crystal	symmetry	system	functional	result
rhombohedral NiAl₆	R3̄m	(0001) biaxial strain, ε = -3.6%	SevenNet-l3i5 (machine-learned potential)	volume 14.7 Å³/atom
hexagonal ZrC	P6₃/mmc	-	PET-OMat-S (machine-learned potential)	lowest optical phonon at the zone centre (negative if imaginary) 200.2 cm⁻¹